Computed values

With vdW-DF-cx, we obtain for Ni$_{2}$TiZrSi$_{2}$ [P$\bar{4}$m2] (remark: doubtful: it includes the strain energy of another functional's geometry) a ΔE$_{f}$ of -0.8 eV per atom.